formula  space group  functional  formation energy [eV/atom]
ZnPdZr₆  I4/mmm  r2SCAN meta-GGA  -0.24
ordered Mg₂.₅Zn₀.₅Ga  P6₃/mmc  r2SCAN meta-GGA  -0.10